Compound, Symmetry, Case, Method, Remark, Result
Cd6HgS6Se, R3m, "neutral point defect V_Cd (site 4 of 6), 42-atom supercell", DFT-PBEsol, doubtful, calculated widest DOS gap near the Fermi level E_F 0.341 eV
SrPt4Ga2(001), P4_2/mnm, 4.0 Å thick film, optB88-vdW, -, calculated band gap 0.0 eV
SrPdZnSn2, -, "(100) slab, ~9 Å thick, indexed on the ordered crystal's axes, outermost Pd replaced by Pt", HSE12s+SOC, doubtful, DOS near E_F (about ±0.2 eV) 0.466 states/eV per atom
Mg3Y4Ru2(110), P2/m, 6.8 Å thick film, DFT-PBEsol, -, surface energy σ 1.2 J m⁻²
MgH6Cu3O6Cl2, P-3m1, "neutral point defect Li_i, 36-atom supercell", hybrid DFT (HSE06), -, calculated ε(lowest unoccupied) − ε(highest occupied) 0.000 eV; net magnetic moment of the simulation cell (spin only) 5 μ_B; largest local spin magnetic moment μ_spin 0.759 μ_B
Ta5Ru6Ni, Immm, -, DFT-PBEsol, without LO-TO splitting, ω_max(Γ) 229 cm-1
V2Ru3, I4/mmm, -, hybrid DFT (HSE06), -, DOS near E_F (about ±0.4 eV) 0.469 states/eV per atom
Pb3SnS2Se2(110), P4/mmm, 8.9 Å thick film, PET-OMat-S (machine-learned potential), -, surface energy σ 0.2 J m⁻²
In2BiSbTe4, P2/m, "point defect P_Te (next to 2 Bi, 3 In and 1 Sb), site fraction 1/16", DFT (r2SCAN), "doubtful: the cells may differ in a second way, such as a distortion that only some of them made, so their differences needn't come from the stated change", a-axis lattice constant 7.785 Å; lattice constant b 4.473 Å; c lattice constant 7.828 Å; mean distance between the dopant and its 6 nearest neighbours 2.960 Å; ΔV/V (per-atom volumes) -2.587 %
AcHO2(100), P2_1, 12.7 Å thick film, DFT (r2SCAN), -, ionization potential (IP) 4.6 eV
Ta3In, Pm-3n, "Ag substituting for In, 1 in 8", r2SCAN+SOC, -, DOS near E_F (about ±0.4 eV) 1.147 states/eV per atom
Sc2Rh4ZnCd, P4/mmm, -, DFT-PBEsol, -, DOS near E_F (about ±0.4 eV) 0.521 states/eV per atom
Sc6PtTe2(10-10), P-62m, 20.1 Å thick film, DFT (r2SCAN), -, mean nearest-neighbour distance 2.838 Å; height difference between the highest and lowest nuclei in the film 18.11 Å; min. internuclear distance 2.601 Å
Ti6Bi2P, -, "(10-10) slab, thickness ≈ 12 Å, indices referred to the ordered cell", DFT (LDA), -, work function φ 3.8 eV
NaSc7C6, P1, closely spaced dopants, DFT (r2SCAN), doubtful: it includes the strain energy of another functional's geometry, pairwise interaction energy ΔE_int (positive = repulsive) 0.306 eV
Ta2Mo5(10-11), R-3m, 3.8 Å thick film, r2SCAN+SOC, -, work function φ 4.1 eV
Ga3Al2BAs6, P3m1, -, M06-SX, -, calculated widest DOS gap near the Fermi level E_F 0.920 eV; calculated ε(lowest unoccupied) − ε(highest occupied) 0.920 eV
ScNb2B6, P-31m, -, r2SCAN+SOC, -, DOS near E_F (about ±0.4 eV) 0.218 states/eV per atom
Cu6Zn5Ge, P2/m, -, DFT (r2SCAN), -, DOS near E_F (about ±0.4 eV) 0.239 states/eV per atom
MnFeAl2, -, "(110) slab, ~8 Å thick, outermost Fe replaced by Ru", hybrid DFT (HSE06), doubtful, work function φ 4.6 eV
WRh2, Pnma, "(010) surface, 4.3 Å film", SOGGA, -, DOS near E_F (about ±0.2 eV) 1.196 states/eV per atom
LaSbO4 (lanthanum orthoantimonate), C2/c, "(001) facet, 8.2 Å thick film", optB88-vdW, -, E_vac − E_CBM 3.7 eV
MgCdSSe, P4/mmm, -, DFT-PBEsol, -, volume 20 Å3/atom
Zr2NiAl8, P4/mmm, "neutral point defect Al_Zr, 33 atoms per supercell, pure elements as reference", hybrid DFT (HSE06), doubtful: it includes the strain energy of another functional's geometry, energy of formation 2.4 eV